formula & space group & system & experiment & method & result \\
\hline
MgNiGe3As4 & P21 & - & - & r2SCAN+rVV10 & density 5.30 g/cm³; energy above competing phases 101 meV/atom; cohesive energy 3.62 eV/atom; states at Fermi level 0.18 per eV per atom \\
Y₂SnSe₄ & R3̄m, #166 & - & - & r²SCAN & density 4.99 g/cm³; energy above competing phases 96 meV/atom; cohesive energy 4.69 eV/atom \\
Fe₄Rh₃Pd & P4/mmm, #123 & - & - & r²SCAN & density 9.80 g/cm³; energy above competing phases 43 meV/atom; cohesive energy 5.06 eV/atom; states at Fermi level 0.92 per eV per atom \\
CoPd₂Au₆Zn₉ & P3̄1m, #162 & - & - & r²SCAN & density 12.66 g/cm³; energy above competing phases 21 meV/atom; cohesive energy 2.87 eV/atom; states at Fermi level 0.27 per eV per atom \\
ScTaN₂ & P6₃/mmc, #194 & - & - & r²SCAN & density 9.83 g/cm³; energy above competing phases -77 meV/atom; cohesive energy 7.26 eV/atom; states at Fermi level 0.01 per eV per atom \\
layered α-lithium aluminum oxide & - & - & density = 3.401 g/cm³ (α) & r²SCAN & density 3.42 g/cm³; energy above competing phases -82 meV/atom; cohesive energy 5.68 eV/atom \\
In₂GeSe₂ & P3̄m1, #164 & - & - & r2SCAN+rVV10 & density 6.09 g/cm³; energy above competing phases 256 meV/atom; cohesive energy 3.22 eV/atom; states at Fermi level 0.24 per eV per atom \\
KCo₃Ru₄O₁₂ & Im3̄, #204 & - & - & r2SCAN+U & density 6.49 g/cm³; energy above competing phases 29 meV/atom; states at Fermi level 0.25 per eV per atom \\
Ca₃Co₂O₅ & Amm2, #38 & - & - & r2SCAN+U & density 4.04 g/cm³; energy above competing phases 57 meV/atom \\
SrYPd₂Bi₃ & P4̄m2, #115 & - & - & r²SCAN & density 8.36 g/cm³; energy above competing phases 144 meV/atom; cohesive energy 3.68 eV/atom; states at Fermi level 0.39 per eV per atom \\
Y₂Cu₅Bi & Pmm2, #25 & ISPIN = 1 & - & r²SCAN & density 7.82 g/cm³; cohesive energy 4.07 eV/atom; states at Fermi level 0.484 per eV per atom \\
Sr₅GeAs₂ & Cmc2₁, #36 & ISPIN = 1 & - & r²SCAN & density 4.18 g/cm³; cohesive energy 3.39 eV/atom \\
TaMnB₂ & Pnma, #62 & - & - & r²SCAN & density 10.97 g/cm³; energy above competing phases 101 meV/atom; cohesive energy 6.47 eV/atom; states at Fermi level 0.34 per eV per atom \\
Ba₂Nb₂O₅ & P4/mmm, #123 & - & - & r²SCAN & density 6.46 g/cm³; energy above competing phases 56 meV/atom; cohesive energy 6.31 eV/atom; states at Fermi level 0.28 per eV per atom \\
Sr3TaO5 & R3 & - & - & r²SCAN & density 5.90 g/cm³; energy above competing phases 80 meV/atom; cohesive energy 6.10 eV/atom \\
Ga₇Ge₂ & Amm2, #38 & - & - & r²SCAN & density 5.45 g/cm³; energy above competing phases 46 meV/atom; cohesive energy 3.02 eV/atom; states at Fermi level 0.18 per eV per atom \\
CrV₃O₈ & P1̄, #2 & - & - & r2SCAN+U & density 4.04 g/cm³; energy above competing phases 4 meV/atom \\
pyrochlore gadolinium zirconate & - & - & - & r²SCAN & density 6.85 g/cm³; energy above competing phases 19 meV/atom; cohesive energy 7.32 eV/atom \\
orthorhombic MnP & Pnma & - & density = 5.776 g/cm³ (X-ray) & r2SCAN+rVV10 & density 5.85 g/cm³; cohesive energy 4.10 eV/atom; states at Fermi level 0.464 per eV per atom \\
ZrTi2Mn3 & R3m & - & - & r²SCAN & density 5.97 g/cm³; energy above competing phases 33 meV/atom; cohesive energy 4.22 eV/atom; states at Fermi level 0.95 per eV per atom \\
NbTeF₂ & R3̄, #148 & - & - & r2SCAN+rVV10 & density 4.87 g/cm³; energy above competing phases 183 meV/atom; cohesive energy 4.83 eV/atom; states at Fermi level 0.20 per eV per atom \\
lithium niobate-type magnesium metagermanate & - & - & MgGeO3 (ilmenite, R-3): density = 4.97 g/cm³ & r²SCAN & density 5.09 g/cm³; energy above competing phases 79 meV/atom; cohesive energy 5.09 eV/atom \\
Al₄Ru₃O₁₂ & P2₁/c, #14 & - & - & r²SCAN & density 5.60 g/cm³; cohesive energy 5.83 eV/atom; states at Fermi level 0.199 per eV per atom \\
AlGe₂N₃ & Cc, #9 & - & - & r²SCAN & density 4.80 g/cm³; energy above competing phases 245 meV/atom; cohesive energy 4.68 eV/atom \\